First-principles data

r²SCAN+U, scaled to measurement gives SrSO4 (space group Cmcm) (ion: Mn2+) an energy of Mn²⁺'s emission from r2SCAN+U of 2.54 eV. r²SCAN+U, scaled to measurement predicts that Mg3Si4O10(O2) (space group Cc) has an energy of Mn²⁺'s emission from r2SCAN+U of 1.54 eV.